DFT results

Crystal	Space group	System	Method	Calculated band gap [eV]
tetragonal intermetallic LaYAgCu	P4mm	-	HSE06	0.00
tetragonal tantalum titanium silicide (TaTiSi)	I4/mmm	in the ZrTiSi lattice	HSE03	0.00